Simulation summary

o-HfO2 (space group Pca21), (Ti(Hf) + v(O)) complex, charge -2, spin 1, on the O site with 4 Hf at a mean 2.18 Å, about C1 symmetry, nucleus: Hf with 7 O at 2.05 to 2.23 Å, 3.5 Å from the atom with the most spin
functional: r2SCAN on HSE06 geometries
remark: the electron may be partly the host's own
net spin on the atom (in its Voronoi cell): 0.005 electrons

4H-SiC (space group P63mc), sulfur substitutional on carbon next to a vanadium substitutional on silicon, 4H polytype, charge +2, spin 1/2, on the quasi-cubic site of C and the quasi-cubic site of Si, about Cs symmetry, nucleus: Si with 4 C at 1.87 to 1.90 Å, 3.19 Å from the atom with the most spin, mean of 2 alike
functional: DFT-HSE06
net spin on the atom (in its Voronoi cell): 0.002 electrons
net s spin on the atom (in its PAW sphere): 0.001 electrons
net p spin on the atom (in its PAW sphere): 0.001 electrons

A-La2O3, (Sr(La) + Y(La)) complex, charge 0, spin 1/2, about C1 symmetry, nucleus: La with 7 O at 2.32 to 2.85 Å, 2.85 Å from the atom with the most spin
functional: DFT-HSE06
remark: a lower, rearranged state exists
net spin on the atom (in its Voronoi cell): 0.005 electrons
net p spin on the atom (in its PAW sphere): 0.004 electrons
net d spin on the atom (in its PAW sphere): -0.001 electrons
net f spin on the atom (in its PAW sphere): 0.001 electrons

ZrHfO4 (space group Pc), (Mg(Hf) + Si(Hf)) complex, polar orthorhombic phase, Hf and Zr in alternate (001) planes, charge -1, spin 1/2, about C1 symmetry, nucleus: Hf with 7 O at 2.04 to 2.20 Å, 2.04 Å from the atom with the most spin
functional: PBEsol on HSE06 geometries
remark: this charge is never the stable one
net spin on the atom (in its Voronoi cell): -0.012 electrons